DFT results

PBEsol predicts that triclinic CuHg₂AlTeS₃ (space group P1, No. 1) has a lowest optical phonon at the zone centre (negative if imaginary) of 30.28 cm⁻¹.
PBEsol predicts that tetragonal Ta₂Pb (space group I4/mmm, No. 139) (-1.2% isotropic strain within the (110) plane) has a lowest optical phonon at the zone centre (negative if imaginary) of 118.7 cm⁻¹.
PET-MAD-S 1.6 (machine-learned potential) predicts that trigonal B₆P₂AsSb₃ (space group P3m1, No. 156) (-0.8% isotropic strain within the (10-10) plane) has a lowest optical phonon at the zone centre (negative if imaginary) of 64.91 cm⁻¹.
r²SCAN predicts that NbCo2Pt (space group Fm-3m) has a lowest optical phonon at the zone centre (negative if imaginary) of 151.8 cm⁻¹.
PBEsol predicts that orthorhombic Al₃B₂As₅ (space group Imm2, No. 44) (+3% (100) biaxial strain, out-of-plane dimension fixed) has a lowest optical phonon at the zone centre (negative if imaginary) of 76.41 cm⁻¹.
r²SCAN predicts that rhombohedral GaAl₄AsSb₄ (space group R3m, No. 160) (+3% (0001) biaxial strain, out-of-plane dimension fixed) has a lowest optical phonon at the zone centre (negative if imaginary) of 40.40 cm⁻¹.
PBEsol predicts that trigonal BaMg₂PAs (space group P3m1, No. 156) has a lowest optical phonon at the zone centre (negative if imaginary) of 94.80 cm⁻¹, a mean lattice thermal conductivity at 300 K of 4.993 W/(m K), a lattice thermal conductivity across the c axis at 300 K of 5.395 W/(m K), a lattice thermal conductivity along the c axis at 300 K of 4.190 W/(m K) and a mean lattice thermal conductivity at 300 K with a single isotope of each element of 5.055 W/(m K).
PET-OMat-S (machine-learned potential) gives Y3Cu3SiGe2 (space group P-62m) a lowest optical phonon at the zone centre (negative if imaginary) of 96.30 cm⁻¹.
MACE-MPA-0 (machine-learned potential) gives tetragonal LaAuZnGa₂ (space group I-4m2, No. 119) (fixed LaCuZnGa₂ cell) a lowest optical phonon at the zone centre (negative if imaginary) of 16.67 cm⁻¹.
r²SCAN predicts that rhombohedral Nb₂V₃Fe (space group R-3m, No. 166) (-3% isotropic strain within the (0001) plane) has a lowest optical phonon at the zone centre (negative if imaginary) of 165.8 cm⁻¹.
Stillinger-Weber (force field) gives trigonal Zn₄SSe₃ (space group P3m1, No. 156) (at a pressure of 4.5 GPa) a lowest optical phonon at the zone centre (negative if imaginary) of 58.41 cm⁻¹.
PBEsol gives hexagonal SiGe (space group P6₃mc, No. 186) (+1% (10-10) biaxial strain, out-of-plane dimension fixed) a lowest optical phonon at the zone centre (negative if imaginary) of 62.02 cm⁻¹.
PET-MAD-S 1.6 (machine-learned potential) predicts that cubic ZrV₃ (space group Fm-3m, No. 225) has a lowest optical phonon at the zone centre (negative if imaginary) of 127.5 cm⁻¹.
PBEsol predicts that rhombohedral GeSiC₂ (space group R3m, No. 160) (at a pressure of 10 GPa) has a lowest optical phonon at the zone centre (negative if imaginary) of 155.2 cm⁻¹ and a lattice thermal conductivity along the c axis at 300 K of 152.3 W/(m K).
SevenNet-l3i5 (machine-learned potential) gives tetragonal MnCoZn₄ (space group P4/mmm, No. 123) (remark: doubtful: it relaxed to a cell whose proportions differ from the given one's by over 8%) a lowest optical phonon at the zone centre (negative if imaginary) of 23.12 cm⁻¹.
HSE06 gives In2Al3N5 (space group I-4m2) a lowest optical phonon at the zone centre (negative if imaginary) of 94.11 cm⁻¹.
r²SCAN+D3(BJ) gives tetragonal Ta₂Se (space group P4/nmm, No. 129) a lowest optical phonon at the zone centre (negative if imaginary) of 43.97 cm⁻¹.
LDA predicts that orthorhombic Sc₃SeTe₂ (space group Immm, No. 71) has a lowest optical phonon at the zone centre (negative if imaginary) of 55.20 cm⁻¹.
HSE06+D3(BJ) gives rhombohedral VS₂ (space group R3m, No. 160) (-1.2% [1-100] uniaxial strain) a lowest optical phonon at the zone centre (negative if imaginary) of 240.3 cm⁻¹.
HSE06+D3(BJ) gives 3R-NbSe2 (space group R3m) (+1% biaxial strain in the (0001) plane) a lowest optical phonon at the zone centre (negative if imaginary) of 144.3 cm⁻¹.
PBEsol gives cubic WFeCoSi (space group F-43m, No. 216) a lowest optical phonon at the zone centre (negative if imaginary) of 193.9 cm⁻¹.
r²SCAN predicts that V3Au2 (space group I4/mmm) has a lowest optical phonon at the zone centre (negative if imaginary) of 70.57 cm⁻¹.
Stillinger-Weber (force field) gives rhombohedral CdZn₆S₇ (space group R3m, No. 160) a lowest optical phonon at the zone centre (negative if imaginary) of 33.60 cm⁻¹.
r²SCAN gives rhombohedral RbYIn₂I₆ (space group R3, No. 146) a lowest optical phonon at the zone centre (negative if imaginary) of 25.54 cm⁻¹, a mean electronic relative permittivity of 4.066 and a long-wavelength refractive index (mean over directions) of 2.016.